Calculated properties

Cr<sub>2</sub>PtN [Pmmn] was studied in r2SCAN with spin–orbit coupling, where its μ<sub>orb</sub> of N (spins ∥ b) equals -0.002 Bohr magnetons, its orbital moment μ<sub>L</sub> of Pt for spins parallel to the c axis equals -0.014 Bohr magnetons and its orbital moment μ<sub>L</sub> of N for spins parallel to the c axis equals 0.002 Bohr magnetons.
Ba<sub>2</sub>BiInS<sub>5</sub> [Cmc2<sub>1</sub>] was studied in HSE06 with spin–orbit coupling, where its intrinsic thermopower at 900 K with a scattering rate proportional to the density of states equals -314 μV/K.
Niobium incorporated on the molybdenum sublattice in In<sub>6</sub>MoO<sub>12</sub> [R-3] (in the growth limit that most favours this defect) was studied in r2SCAN with HSE06 band edges, where its defect formation energy with E<sub>F</sub> halfway between the VBM and CBM equals 0.77 eV.
Within r2SCAN with HSE06 band edges, interstitial N in InGaN2 [Pmc21] is found to have a number of unpaired spins in charge state +3 of 0.00.
Ca2Au3Zn6 [P-62m] was studied in r2SCAN, where its magnitude of the Au quadrupole coupling constant equals 270 MHz and its highest nuclear quadrupole resonance frequency of gold equals 146 MHz.
V<sub>4</sub>Rh<sub>3</sub>Pt [Pmma] was studied in r2SCAN, where its V<sub>zz</sub>(Pt) equals 2.95 ×10²¹ V/m² and its Pt-site field-gradient asymmetry parameter equals 0.31.
VPd<sub>3</sub>Pt<sub>4</sub> [I4/mmm] was studied in r2SCAN, where its V<sub>zz</sub>(Pt) equals -5.57 ×10²¹ V/m² and its Pt-site field-gradient asymmetry parameter equals 0.21.
Hf5VFe4 [P4/mmm] was studied in r2SCAN with spin–orbit coupling, where its V orbital moment for magnetization along [110] equals -0.102 Bohr magnetons.
RbFeIrAs<sub>2</sub> [I-4m2] was studied in r2SCAN, where its V<sub>zz</sub>(Ir) equals 12.1 ×10²¹ V/m², its Ir-site field-gradient asymmetry parameter equals 0.01, its magnitude of the Ir quadrupole coupling constant equals 239 MHz and its highest nuclear quadrupole resonance frequency of iridium equals 119 MHz.
a Pm-3m NiAl(110)/Ia-3d Y<sub>3</sub>Al<sub>5</sub>O<sub>12</sub>(110) junction was studied in r2SCAN+rVV10 (remark: this method failed a lab check: work of separation), where its work of interfacial separation equals 1.57 J/m2.
Within r2SCAN, the 197Au Mössbauer spectrum of Au<sub>2</sub>GeBi [Pmmn] is found to have a quadrupole splitting ΔE<sub>Q</sub> of Au of -1.51 mm/s, a V<sub>zz</sub>(Au) of -13.9 ×10²¹ V/m² and an Au-site field-gradient asymmetry parameter of 0.38.
Within r2SCAN, the 193Ir Mössbauer spectrum of Co4Ni7Ir [P-1] is found to have a quadrupole splitting ΔE<sub>Q</sub> of Ir of -0.54 mm/s, a V<sub>zz</sub>(Ir) of -3.46 ×10²¹ V/m² and an Ir-site field-gradient asymmetry parameter of 0.35.
hexagonal close-packed Pd was studied in r2SCAN with spin–orbit coupling, where its MCA constant equals -3.80 MJ/m³ and its magnetocrystalline anisotropy energy equals -0.36 meV per magnetic atom.
Ca<sub>3</sub>Fe<sub>2</sub>N<sub>4</sub> [Imm2] was studied in r2SCAN, where its per-axis rms displacement of Ca atoms from equilibrium at 0 K equals 0.051 Å, its per-axis rms displacement of Fe atoms from equilibrium at 0 K equals 0.042 Å and its per-axis rms displacement of N atoms from equilibrium at 0 K equals 0.063 Å.
Within r2SCAN+rVV10, BaRhSi [P4/nmm] is found to have a magnetization M of 0.00 μB per atom.
Within r2SCAN with spin–orbit coupling, Cr2CoRh [Pmmm] is found to have a MCA constant of 1.01 MJ/m³ and a magnetocrystalline anisotropy energy of 0.11 meV per magnetic atom.
Ba<sub>7</sub>Al<sub>10</sub> [R-3m] was studied in r2SCAN, where its theoretical energy gap equals 0.00 eV.
Within r2SCAN with spin–orbit coupling, electrons in YWC<sub>2</sub> [Pnma] (remark: The undoped crystal's own electrons and holes change the coefficient by 10 μV/K or more up to 10²¹ per cm³ at 300 K, up to 10²¹ at 600 K and up to 10²¹ at 900 K, and the second set's often at heavier doping and lower temperature too. Those values, of which some even have their sign reversed, hang on the overlap, and on giving electrons and holes the same relaxation time. r2SCAN can close a real gap. HSE06 gives these bands no gap) is found to have a Seebeck coefficient α for a doping density of 1e+18/cm³ at 600 K of -1 μV/K, a Seebeck coefficient α for a doping density of 1e+19/cm³ at 600 K of -1 μV/K, a Seebeck coefficient α for a doping density of 1e+20/cm³ at 600 K of -1 μV/K and a Seebeck coefficient α for a doping density of 1e+21/cm³ at 600 K of 0 μV/K.
BaCoSn [P4/nmm] was studied in r2SCAN with spin–orbit coupling, where its MCA constant equals 0.034 MJ/m³ and its magnetocrystalline anisotropy energy equals 0.018 meV per magnetic atom.
Within r2SCAN+rVV10, Ba<sub>3</sub>SrNi [Cc] is found to have a V<sub>zz</sub>(Sr) of -3.11 ×10²¹ V/m², a Sr-site field-gradient asymmetry parameter of 0.20, a magnitude of the Sr quadrupole coupling constant of 22.9 MHz, a highest nuclear quadrupole resonance frequency of strontium of 3.81 MHz, a V<sub>zz</sub>(Ni) of -1.80 ×10²¹ V/m² and a Ni-site field-gradient asymmetry parameter of 0.33.
MnSn<sub>3</sub>Br<sub>8</sub> [R-3m] was studied in r2SCAN with spin–orbit coupling, where its μ<sub>orb</sub> of Mn (spins ∥ [−0.81 0.81 1]) equals 0.014 Bohr magnetons and its Mn orbital moment for magnetization along [110] equals 0.014 Bohr magnetons.
Heusler Rh<sub>2</sub>NiSn was studied in r2SCAN, where its occupation n_5p per Sn atom equals 2.7 and its centre of gravity of the occupied Sn 5p states with respect to the Fermi energy equals -4.50 eV.
Y4TiO4Se4 [C2/m] was studied in r2SCAN with spin–orbit coupling (remark: The undoped crystal's own electrons and holes change the coefficient by 10 μV/K or more up to 10¹⁸ per cm³ at 600 K and up to 10²⁰ at 900 K, and the second set's often at heavier doping and lower temperature too. Those values, of which some even have their sign reversed, hang on the gap, and on giving electrons and holes the same relaxation time. r2SCAN usually makes a gap too narrow. HSE06 gives these bands a gap of 1.18 eV), where its intrinsic thermopower at room temperature with a scattering rate proportional to the density of states equals -319 μV/K.
Within HSE06 with spin–orbit coupling, holes in NaCl-type LaN is found to have a maximum power factor divided by relaxation time at room temperature of 21 ×10¹⁰ W/(m K² s), a maximum power factor divided by relaxation time at 600 K of 69 ×10¹⁰ W/(m K² s) and a maximum power factor divided by relaxation time at 900 K of 130 ×10¹⁰ W/(m K² s).